Simulation summary

gaseous Fe(iPr-amd)2, name: bis(N,N'-diisopropylacetamidinato)iron by ωB97M-V//ωB97X-D3(BJ) (remark: more diffuse functions might bind the anion more; the ion is at best metastable) => Fe 3d weight in the excess-electron MO of the relaxed anion 77 %, Fe 4s weight in the excess-electron MO of the relaxed anion 16 %, root-mean-square radius of the excess electron's orbital at the optimized anion geometry 1.5 Å